Simulation summary

compound; symmetry; functional; remark; formation energy [eV per atom]
monoclinic Hg₂Te₂SeS₃; No. 8; MACE-MPA-0+D3(BJ) (machine-learned potential); doubtful: it relaxed to a cell whose proportions differ from the given one's by over 8%; -0.09